First-principles data

KNaSn2Cl6 (space group R3) by r²SCAN+rVV10 → bulk modulus K 11 GPa
Pd2RbTe3 (space group R-3m) by r²SCAN+rVV10 → bulk modulus K 26 GPa
La2O7Pt2 (space group Fd-3m) by r²SCAN → bulk modulus K 192 GPa
Pd8Te (space group I4/mmm) by r²SCAN → bulk modulus K 170 GPa
MoRe2Ti (space group R3m) by r²SCAN → bulk modulus K 291 GPa
B2N2ScZr2 (space group R-3m) by r²SCAN → bulk modulus K 240 GPa
B2BaC16 (space group Cmmm) by r²SCAN → bulk modulus K 108 GPa
LiNRu7 (space group Cmc21) by r²SCAN → bulk modulus K 247 GPa
Ge2Mn4O18Ti3 (space group C2/m) by r²SCAN+U → bulk modulus K 180 GPa
Al4O8Si (space group F-43m) by r²SCAN → bulk modulus K 172 GPa; vs expt.: Al4O8Si (mullite, Pbam): bulk modulus = 167.5 GPa (single crystal, 298 K, derived from single-crystal elastic constants, resonant ultrasound spectroscopy)
C4MoV3 (space group P63/mmc) by r²SCAN → bulk modulus K 323 GPa
Cl3Er (space group C2/m) by r²SCAN+rVV10 → bulk modulus K 12 GPa
Br4CsGa (space group Pna21) by r²SCAN → bulk modulus K 9 GPa
RbAg2TaTe4 (space group Pna21) by r²SCAN → bulk modulus K 13 GPa
Be3Se2Te (space group Cc) by r²SCAN+rVV10 → bulk modulus K 73 GPa
BeNO2P (space group Cc) by r²SCAN → bulk modulus K 105 GPa
ordered Mg0.5Zn0.5Br2 (space group P2/m) by r²SCAN → bulk modulus K 15 GPa
scrutinyite (O2Pb) by r²SCAN+rVV10 → bulk modulus K 125 GPa; vs expt.: bulk modulus = 141 GPa (II)
SeTe2 (space group P2/c) by r²SCAN → bulk modulus K 11 GPa
Mg2N2Ta (space group P63/mmc) by r²SCAN+rVV10 → bulk modulus K 139 GPa
AsB6Si (space group P-1) by r²SCAN+rVV10 → bulk modulus K 160 GPa
F3Nb2O3 (space group P-3m1) by r²SCAN+rVV10 → bulk modulus K 95 GPa
Bi2CaO4 (space group C2/c) by r²SCAN → bulk modulus K 31 GPa
Mg3N7Zr4 (space group I4/mmm) by r²SCAN+rVV10 → bulk modulus K 224 GPa